| Compound | Symmetry | Functional | Result |
|---|---|---|---|
| Ca$_3$Ni$_4$Zn$_2$ | C2/m | r2SCAN | field gradient Vzz (Zn) 7.33 ×10²¹ V/m²; field gradient's asymmetry (Zn) 0.56; quadrupole coupling size (Zn) 21.6 MHz; highest NQR line (Zn) 6.15 MHz |
| Rb$_3$TlSb$_2$ | Ibam | r²SCAN+rVV10 | nearest neighbours (Tl–Sb) 2.99 Å; nearest neighbours (Rb–Sb) 3.62 Å |
| BaSr$_2$Ca$_6$ | P4$_2$/mnm | r2SCAN | plasma frequency 2.38 eV; rms Fermi velocity 2.82 ×10⁵ m/s; resistivity times mean free path 27.2 ×10⁻¹⁶ Ω m²; lowest plasma frequency 2.11 eV; highest plasma frequency 2.85 eV; resistivity times mean free path along best axis 20.5 ×10⁻¹⁶ Ω m² |
| Rb$_3$Li$_2$VF$_9$ | C2/m | r²SCAN+U | energy above hull 21 meV/atom; density 3.69 g/cm³ |
| Li$_2$Cu(AsO$_4$)(CO$_3$) | P2$_1$/m | r2SCAN | magnetic moment 0.00 μB per atom |
| iron trichloride | P312 | r²SCAN+U+rVV10 | hole mass (in the ab plane) 3.6 m_e |
| Y$_2$Pt$_9$Ge | P4/mmm | r2SCAN | volume 16.5 Å³ per atom |
| LaYAgGa | F$\bar{4}$3m | r2SCAN | electrons per atom (filled shells, La 5d) 2.3; band centre from the Fermi level (filled shells, La 5d) -2.12 eV; electrons per atom (filled shells, La 4f) 0.2; band centre from the Fermi level (filled shells, La 4f) -1.40 eV; electrons per atom (filled shells, Y 4d) 1.8; band centre from the Fermi level (filled shells, Y 4d) -1.96 eV |